## AlCoFe14 (Cmmm)
r2SCAN results
magnetic moment: 2.39 μB per atom

## ordered GaSb0.75As0.25 (110) (I-42m)
r2SCAN results
surface energy: 0.58 J/m²

## RbV3Mo2O14 (Cm)
r2SCAN results
volume: 15.6 Å³ per atom

## CsO6SbTi2 (P63)
r2SCAN results
formation energy: -2.66 eV per atom

## Ag2Cs2Cu2TaTe8V (P21)
Slack's formula on r2SCAN+rVV10's elastic constants results
lattice thermal conductivity at 300 K by Slack's formula: 0.3 W/(m K)

## CdGeK2O4 (Pca21)
r2SCAN+rVV10 results
density: 4.16 g/cm³
cohesive energy: 4.13 eV/atom

## YCuSnSe3 (R3m)
r2SCAN results
shear modulus: 24 GPa
Young's modulus: 65 GPa

## CaY2Cu15 (P6/mmm)
r2SCAN results
density: 7.41 g/cm³
energy above competing phases: 1 meV/atom
cohesive energy: 3.98 eV/atom
states at Fermi level: 0.44 per eV per atom

## ordered Ga0.2Al0.8N (P3m1)
r2SCAN results
formation energy: -1.43 eV per atom

## BeCaSi (10-12) (P63/mmc)
r2SCAN results
surface energy: 1.18 J/m²

## rock-salt SrTe (Fm-3m)
DD-RSH-CAM with spin-orbit coupling results
calculated excess of the least direct gap over the band gap by DD-RSH-CAM: 0.86 eV

## LiCu2Sn (Fm-3m), (111) surface
r2SCAN results
surface energy: 0.85 J/m²

## LiB (Fd-3m)
r2SCAN results
formation energy: 0.18 eV per atom

## AlH4Li (Cmmm)
r2SCAN results
shear modulus: 31 GPa
Young's modulus: 74 GPa

## Al4Fe3N16Ti9 (P3m1)
r2SCAN results
largest atomic moment: 3.16 μB
magnetisation: 0.00 T
size of the spin polarisation at Fermi level: 0.00 %
lead of parallel spins over the best other order: -188 meV per magnetic atom

## HfSc (P4/nmm)
r2SCAN+D4 results
volume: 23.3 Å³ per atom